DFT results

[DFT (PBE)] (100) Ba3Al2Si2 surface [Immm, #71], 10.6 Å film (remark: doubtful: it includes the strain energy of another functional's geometry): surface energy σ = 0.78 J/m^2
[DFT (PBEsol)] (10-10) wurtzite zinc sulfide surface [P63mc, #186], 9.8 Å film: surface energy σ = 0.48 J/m^2
[SevenNet-l3i5 (machine-learned potential)] (100) CaMnFeAs2 surface [I-4m2, #119], 5.7 Å film: surface energy σ = 0.99 J/m^2
[DFT (PBE)] Al5P3As2 [R3m], (11-20) surface, 4.0 Å film: surface energy σ = 0.63 J/m^2